Computed values

Nb2BS (space group P63/mmc) by PBE => D_calc 6.67 g/cm³, energy above the lowest-energy combination of other phases 0 meV atom⁻¹, cohesive energy 6.73 eV atom⁻¹, electronic DOS g(EF) 0.36 per eV per atom